Computed values

| Crystal | Space group | Case | Functional | Remark | Result |
|---|---|---|---|---|---|
| wurtzite AlN | P6$_{3}$mc | $\mathrm{V_{N}}$–$\mathrm{Zn_{Al}}$ complex, charge +2, atom: Al with 4 N at 1.82 to 2.22 Å and 1 Al at 2.64 Å, 2.6 Å from the defect | r2SCAN meta-GGA | - | ground-state Bader charge of Al 2.38 e; change in Al Bader charge relative to the perfect crystal -0.03 e |
| clean α-Al$_{2}$O$_{3}$(0001) | - | surface Al atom (bonded to 6 O; 0.7 Å below the adsorbate-free surface's top heavy atom) beside reacted SF4 (split into F3S (on O) and F (on Al)), adsorbate coverage of 0.73 per nm² | r²SCAN on r²SCAN+rVV10 geometries | other products may be lower | ground-state Bader charge of Al 2.48 e; Bader charge of Al with the core hole (hole charge included) 2.91 e |